When Ti3GeO7 (P21/m) is calculated with r²SCAN, the atomic volume is 11.8 Å³ per atom.
We ran r²SCAN on Y₂Ru₃Ge₅ (Ibam, No. 72) and found that its E_form is -0.68 eV per atom.
When SmIr₂B₂ (Fddd, No. 70) is calculated with r²SCAN, the E_form is -0.85 eV per atom.
When the (1 1 -1) facet of Y₅Ru₂ (C2/c, No. 15) is calculated with r²SCAN, the specific surface energy is 1.17 J m-2.
We ran the study of adsorption in HSE06 (starting from r2SCAN+rVV10's structures) on the (100) surface of AgH7C5O2 (P21/c) and found that its energy of adsorption of CO from the Heyd–Scuseria–Ernzerhof (HSE06) functional is 0.00 eV.
When a dilute Fe solute in Ta5B6 (Cmmm) is calculated with PBEsol, the dilute heat of solution of Fe is 0.78 eV, the ΔH_sol(Fe) at saturation is 1.15 eV and the lattice volume change per dissolved iron atom is -4.4 Å3.
When the (1 0 1) facet of Na₂CdCl₄ (Pbam, No. 55) is calculated with r²SCAN, the specific surface energy is 0.25 J m-2.
When the (1 1 1) facet of TiSi2-type titanium digermanide is calculated with r²SCAN, the specific surface energy is 1.26 J m-2.
When monoclinic silver carbonate is calculated with DD-r2SCANH with spin-orbit coupling, the DD-r²SCANH direct–fundamental gap difference E_g,dir − E_g is 0.79 eV.
We ran an optimally tuned hybrid with spin-orbit coupling on NaLi₂Sb (Fm-3m, No. 225) and found that its calculated electronic band gap is 1.44 eV.
We ran r²SCAN on interstitial Se in Nb4O5 (P42/nmc) (remark: may include the filling of a band, with the framework broken) and found that its E_bind (single Se interstitial) is -2.91 eV.
We ran RPA, on RPBE's structures on the (112) surface of Y2B4C (Immm) (sites: 1) and found that its E_ads(O) from the RPA is -2.64 eV.